First-principles data

MACE-MPA-0 (machine-learned potential) predicts that monoclinic AuAg₇InPb (space group No. 6) (remark: without LO-TO splitting) has a highest-frequency Γ mode without LO–TO splitting of 146 1/cm.
MACE-MPA-0 (machine-learned potential) predicts that rhombohedral Ti₂PtNiSn₂ (space group No. 160) (remark: without LO-TO splitting) has a highest-frequency Γ mode without LO–TO splitting of 240 1/cm.
PET-OMat-S (machine-learned potential) gives CoW2Ge3Si3 (space group I4mm) (remark: without LO-TO splitting) a highest-frequency Γ mode without LO–TO splitting of 391 1/cm.
PET-OMat-S (machine-learned potential) predicts that CuIn2 (space group Fm-3m) (remark: without LO-TO splitting) has a highest-frequency Γ mode without LO–TO splitting of 139 1/cm.
DFT (PBE) gives zinc blende GaBi (space group No. 216) (biaxially strained by -3% in the (110) plane, cell otherwise fixed) (remark: without LO-TO splitting) a highest-frequency Γ mode without LO–TO splitting of 186 1/cm.
PET-OMAD-S+D3(BJ) (machine-learned potential) gives BiCl (space group C2/m) (remark: doubtful: it relaxed to a cell whose proportions differ from the given one's by over 8%; without LO-TO splitting) a highest-frequency Γ mode without LO–TO splitting of 237 1/cm.
DFT (LDA) gives a sheet of GeP (remark: without LO-TO splitting) a highest-frequency Γ mode without LO–TO splitting of 378 1/cm.
GFN1-xTB (tight binding) gives rock salt TiN (space group No. 225) (under uniaxial strain of +0.5% in the [111] direction) (remark: without LO-TO splitting) a highest-frequency Γ mode without LO–TO splitting of 281 1/cm.